Relaxed structures from a DFT study of a single Al adatom at an A step (with a square microfacet), with Ag in every second site of its edge, of Al(111)

They can include metastable forms and reference structures, such as a clean host or a free molecule. Learned potentials proposed many of the starting structures, and made any amorphous part.

A clean slab (Ag2Al78), relaxed in r2SCAN+rVV10 with the first 40 atoms held:
80
Lattice="11.284 0 0 0 11.6313 0 0 0 24.7" pbc="T T F"
Al 0 1.368 2
Al 2.821 1.368 2
Al 5.642 1.368 2
Al 8.463 1.368 2
Al 1.411 10.605 2.484
Al 4.231 10.605 2.484
Al 7.053 10.605 2.484
Al 9.874 10.605 2.484
Al 0 8.21 2.968
Al 2.821 8.21 2.968
Al 5.642 8.21 2.968
Al 8.463 8.21 2.968
Al 1.411 5.816 3.451
Al 4.231 5.816 3.451
Al 7.053 5.816 3.451
Al 9.874 5.816 3.451
Al 0 3.421 3.935
Al 2.821 3.421 3.935
Al 5.642 3.421 3.935
Al 8.463 3.421 3.935
Al 1.411 1.026 4.419
Al 4.231 1.026 4.419
Al 7.053 1.026 4.419
Al 9.874 1.026 4.419
Al 0 10.263 4.903
Al 2.821 10.263 4.903
Al 5.642 10.263 4.903
Al 8.463 10.263 4.903
Al 1.411 7.868 5.387
Al 4.231 7.868 5.387
Al 7.053 7.868 5.387
Al 9.874 7.868 5.387
Al 0 5.473 5.87
Al 2.821 5.473 5.87
Al 5.642 5.473 5.87
Al 8.463 5.473 5.87
Al 1.411 3.079 6.354
Al 4.231 3.079 6.354
Al 7.053 3.079 6.354
Al 9.874 3.079 6.354
Al 0.002 0.67 6.874
Al 2.82 0.67 6.874
Al 5.644 0.67 6.874
Al 8.462 0.67 6.874
Al 1.411 9.915 7.319
Al 4.231 9.914 7.319
Al 7.053 9.915 7.319
Al 9.874 9.914 7.319
Al 0.003 7.529 7.796
Al 2.818 7.529 7.796
Al 5.645 7.529 7.796
Al 8.46 7.529 7.796
Al 1.411 5.139 8.269
Al 4.231 5.125 8.274
Al 7.053 5.139 8.269
Al 9.874 5.125 8.274
Al 0.024 2.733 8.738
Al 2.798 2.733 8.738
Al 5.666 2.733 8.738
Al 8.44 2.733 8.738
Al 1.411 0.3 9.392
Al 4.231 0.315 9.386
Al 7.053 0.3 9.392
Al 9.874 0.315 9.386
Al 2.823 9.566 9.783
Al 5.64 9.566 9.783
Al 8.465 9.566 9.783
Al 11.282 9.566 9.783
Al 1.411 7.218 10.235
Al 4.231 7.212 10.231
Al 7.053 7.218 10.235
Al 9.874 7.212 10.231
Al 0.02 4.868 10.686
Al 2.801 4.868 10.686
Al 5.662 4.868 10.686
Al 8.443 4.868 10.686
Ag 4.231 2.602 11.043
Ag 9.874 2.602 11.043
Al 1.411 2.468 11.14
Al 7.053 2.468 11.14

A clean slab (Ag2Al78), relaxed in PBEsol with the first 40 atoms held:
80
Lattice="11.3542 0 0 0 11.7036 0 0 0 24.8536" pbc="T T F"
Al 0 1.377 2.012
Al 2.839 1.377 2.012
Al 5.677 1.377 2.012
Al 8.516 1.377 2.012
Al 1.419 10.671 2.499
Al 4.258 10.671 2.499
Al 7.096 10.671 2.499
Al 9.935 10.671 2.499
Al 0 8.261 2.986
Al 2.839 8.261 2.986
Al 5.677 8.261 2.986
Al 8.516 8.261 2.986
Al 1.419 5.852 3.473
Al 4.258 5.852 3.473
Al 7.096 5.852 3.473
Al 9.935 5.852 3.473
Al 0 3.442 3.96
Al 2.839 3.442 3.96
Al 5.677 3.442 3.96
Al 8.516 3.442 3.96
Al 1.419 1.033 4.447
Al 4.258 1.033 4.447
Al 7.096 1.033 4.447
Al 9.935 1.033 4.447
Al 0 10.327 4.933
Al 2.839 10.327 4.933
Al 5.677 10.327 4.933
Al 8.516 10.327 4.933
Al 1.419 7.917 5.42
Al 4.258 7.917 5.42
Al 7.096 7.917 5.42
Al 9.935 7.917 5.42
Al 0 5.508 5.907
Al 2.839 5.508 5.907
Al 5.677 5.508 5.907
Al 8.516 5.508 5.907
Al 1.419 3.098 6.394
Al 4.258 3.098 6.394
Al 7.096 3.098 6.394
Al 9.935 3.098 6.394
Al -0.001 0.666 6.919
Al 2.84 0.666 6.919
Al 5.676 0.666 6.919
Al 8.517 0.666 6.919
Al 1.419 9.972 7.362
Al 4.258 9.974 7.365
Al 7.096 9.972 7.362
Al 9.935 9.974 7.365
Al 0.003 7.569 7.834
Al 2.836 7.569 7.834
Al 5.68 7.569 7.834
Al 8.513 7.569 7.834
Al 4.258 5.147 8.318
Al 9.935 5.147 8.318
Al 1.419 5.164 8.316
Al 7.096 5.164 8.316
Al 0.026 2.74 8.776
Al 2.813 2.74 8.776
Al 5.703 2.74 8.776
Al 8.49 2.74 8.776
Al 1.419 0.281 9.45
Al 4.258 0.313 9.482
Al 7.096 0.281 9.45
Al 9.935 0.313 9.482
Al 2.842 9.609 9.831
Al 5.674 9.609 9.831
Al 8.519 9.609 9.831
Al 11.351 9.609 9.831
Al 1.419 7.246 10.286
Al 4.258 7.231 10.279
Al 7.096 7.246 10.286
Al 9.935 7.231 10.279
Al 0.022 4.873 10.744
Al 2.817 4.873 10.744
Al 5.699 4.873 10.744
Al 8.494 4.873 10.744
Ag 4.258 2.614 11.058
Ag 9.935 2.614 11.058
Al 1.419 2.446 11.186
Al 7.096 2.446 11.186

A clean slab (Ag2Al78), relaxed in RPBE with the first 40 atoms held:
80
Lattice="11.4993 0 0 0 11.8532 0 0 0 25.1713" pbc="T T F"
Al 0 1.395 2.038
Al 2.875 1.395 2.038
Al 5.75 1.395 2.038
Al 8.625 1.395 2.038
Al 1.437 10.807 2.531
Al 4.312 10.807 2.531
Al 7.187 10.807 2.531
Al 10.062 10.807 2.531
Al 0 8.367 3.024
Al 2.875 8.367 3.024
Al 5.75 8.367 3.024
Al 8.625 8.367 3.024
Al 1.437 5.927 3.517
Al 4.312 5.927 3.517
Al 7.187 5.927 3.517
Al 10.062 5.927 3.517
Al 0 3.486 4.01
Al 2.875 3.486 4.01
Al 5.75 3.486 4.01
Al 8.625 3.486 4.01
Al 1.437 1.046 4.503
Al 4.312 1.046 4.503
Al 7.187 1.046 4.503
Al 10.062 1.046 4.503
Al 0 10.459 4.996
Al 2.875 10.459 4.996
Al 5.75 10.459 4.996
Al 8.625 10.459 4.996
Al 1.437 8.018 5.489
Al 4.312 8.018 5.489
Al 7.187 8.018 5.489
Al 10.062 8.018 5.489
Al 0 5.578 5.982
Al 2.875 5.578 5.982
Al 5.75 5.578 5.982
Al 8.625 5.578 5.982
Al 1.437 3.138 6.475
Al 4.312 3.138 6.475
Al 7.187 3.138 6.475
Al 10.062 3.138 6.475
Al 0.003 0.677 6.999
Al 2.872 0.677 6.999
Al 5.752 0.677 6.999
Al 8.622 0.677 6.999
Al 1.437 10.102 7.45
Al 4.312 10.098 7.448
Al 7.187 10.102 7.45
Al 10.062 10.098 7.448
Al 0.003 7.66 7.925
Al 2.872 7.66 7.925
Al 5.752 7.66 7.925
Al 8.622 7.66 7.925
Al 1.437 5.222 8.414
Al 4.312 5.202 8.423
Al 7.187 5.222 8.414
Al 10.062 5.202 8.423
Al 0.02 2.765 8.9
Al 2.854 2.765 8.9
Al 5.77 2.765 8.9
Al 8.604 2.765 8.9
Al 1.437 0.285 9.584
Al 4.312 0.303 9.559
Al 7.187 0.285 9.584
Al 10.062 0.303 9.559
Al 2.877 9.728 9.939
Al 5.747 9.728 9.939
Al 8.627 9.728 9.939
Al 11.497 9.728 9.939
Al 1.437 7.335 10.4
Al 4.312 7.323 10.398
Al 7.187 7.335 10.4
Al 10.062 7.323 10.398
Al 0.023 4.937 10.87
Al 2.852 4.937 10.87
Al 5.773 4.937 10.87
Al 8.601 4.937 10.87
Al 1.437 2.489 11.345
Al 7.187 2.489 11.345
Ag 4.312 2.621 11.309
Ag 10.062 2.621 11.309
